formula; case; functional; remark; result
clean TaC(100) slab; etch step Cl2(g) → 2 Cl (each on 1 Ta) (Cl2 breaking its Cl-Cl bond), 1.29 nm² cell; RPBE//r2SCAN+rVV10; not checked against measurements; reaction energy from the separated reactants to the product -4.22 eV
CH3OH(ads) → CH3(ads) + OH(ads) on Mo3Si(110) with Si termination; -; rev-vdW-DF2; not checked against measurements; reaction energy with each species adsorbed separately -1.05 eV
CH3C(C)CC(CH)CH3(a) → CH3C(C)CH(a) + CH3CC(a) on the ruthenium (10-11) surface; -; rev-vdW-DF2; not checked against measurements; reaction energy with each species adsorbed separately -0.50 eV
amorphous Si2N2O substrate exposing 1.7 NH2, 3.4 OH and 3.4 NH sites per square nanometer; reaction N-H* + HfCl4 → N-HfCl3* + HCl, 1.18 nm² cell; r2SCAN+rVV10; "not checked against measurements; its edge-sharing tetrahedra may be unusually reactive; one patch of a glass that a learned potential made; the slab has a lower form"; "E(adsorbed products) − E(separated reactants) -0.56 eV; reaction energy between isolated reactants and isolated products -0.15 eV; desorption energy of the gaseous by-product 0.42 eV"
the reaction Ni(CH2CHCH2)(Cp)* → Ni(Cp)* + CH2CHCH2* on Si-terminated NiSi2(111); -; rev-vdW-DF2; this method puts whole depositions too far uphill; reaction energy with each species adsorbed separately -1.27 eV
CH3OH* decomposition to CH3* + OH* on an Si-terminated MnP-type RhSi(011) slab with axes labelled so that b < a < c; -; r2SCAN+rVV10//rev-vdW-DF2; not checked against measurements; reaction energy with each species adsorbed separately -1.83 eV
H atom transfer from adsorbed RuH(PF3)3 to the Al-terminated RuAl(100) surface, leaving Ru(PF3)3*; -; rev-vdW-DF2; this method puts whole depositions too far uphill; reaction energy with each species adsorbed separately -0.51 eV
a-InGaZnO4 slab with 6.9 surface OH per nm²; "reaction [C6H6N]* + MoO2Cl2 → Cl* + [C6H6N]MoO2Cl at a full inhibitor layer of aniline (bound by aniline + OH* → C6H6N* + H2O; 4.3 per nm²), less one molecule per cell,, 1.16 nm² cell"; HSE06-D3(BJ)//r2SCAN+rVV10; "not checked against measurements; in the adsorbed product the ligand only bridges to the surface; one patch of a glass that a learned potential made; the slab has a lower form"; E(adsorbed products) − E(separated reactants) -0.63 eV
InN(10-10) surface without adsorbates; reaction Zn (adatom) + In (top layer) → Zn (top layer) + In (adatom) (an adatom's exchange into the top layer), 1.61 nm² cell; rev-vdW-DF2//r2SCAN+rVV10; not checked against measurements; reaction energy (ΔE_rxn) -0.75 eV
elementary step CH3N* + * → CH2N* + H* on Cu(111); -; optB88-vdW//rev-vdW-DF2; not checked against measurements; reaction energy with each species adsorbed separately 0.36 eV
the reaction Ir(CH2CHCH2)* → Ir* + CH2CHCH2* on Ir(211); -; RPBE//rev-vdW-DF2; this method puts whole depositions too far uphill; reaction energy with each species adsorbed separately -0.12 eV
SiCl3CH3* dissociation to SiCl2CH3* + Cl* over the hexagonal MoSi2(10-11) surface with Si termination; -; RPBE//rev-vdW-DF2; not checked against measurements; reaction energy with each species adsorbed separately -0.28 eV
Si(100)-(2×1) surface with every surface dimer terminated by one F per atom; "etch step F2(g) → F (on a further Si and a further Si) + F (on a further Si), with the surface's Si-Si parted (the first reaction of F2 near the Si-Si back bond of (*Si)SiF3; once the site has reacted with 2 F2; Ge in place of one of the site's Si neighbours), 1.18 nm² cell"; HSE06-D3(BJ)//r2SCAN+rVV10; "not checked against measurements; a ligand bridges two atoms, which the equation doesn't show"; reaction energy from the separated reactants to the product -5.51 eV
the reaction AlH2I* → AlHI* + H* on Al/Ir-terminated IrAl(110); -; optB88-vdW//rev-vdW-DF2; "this method puts whole depositions too far uphill; a bond is so stretched that an adsorbate may be little more than its pieces"; reaction energy with each species adsorbed separately -0.27 eV
elementary step CH3N(C)CH2CH2NCH3* → CH3N(C)CH2CH2NCH2* + H* at the Al/Ni-terminated (110) surface of NiAl; -; rev-vdW-DF2; not checked against measurements; reaction energy with each species adsorbed separately 0.03 eV
CF3CO(a) → CF3(a) + CO(a) on the rhodium (111) surface; -; optB88-vdW//rev-vdW-DF2; not checked against measurements; reaction energy with each species adsorbed separately -0.89 eV